First-principles data

| crystal | symmetry | case | method | result |
|---|---|---|---|---|
| CaY6TcSi8O28 | P1 | - | HSE06 | calculated band gap 3.73 eV |
| Sr7Pd17 | P-43m | neutral palladium-site vacancy | r2SCAN | change of the net moment by a vacancy 0.00 μB |
| lanthanum tantalate | P21 | - | HSEsol | formation energy -3.43 eV per atom |
| Sr3P2O | P4/mbm | - | r2SCAN+rVV10 | net magnetic moment 0.00 μB per atom |